| Crystal | Symmetry | Theory | Result | measured |
|---|---|---|---|---|
| KYF₄ | I4₁/amd, no. 141 | r²SCAN+rVV10 | density ρ 3.83 g/cm^3; energy above the lowest-energy combination of other phases 54 meV atom⁻¹; E_coh per atom 5.49 eV atom⁻¹ | KYF4 (trigonal, P31): density = 3.49 g/cm³ (300 K) |
| Rb₂LiRhBr₆ | Fm3̄m, no. 225 | DFT-PBEsol | density ρ 4.54 g/cm^3 | - |